When Ca$_{2}$GeO$_{6}$Si (No. 225) is calculated with DFT-PBEsol, the electron effective mass m* is 0.30 m0.
We ran sX-LDA on K3AgAu2As2 (C2/m) (remark: doubtful) and found that its electron effective mass m* is 0.35 m0.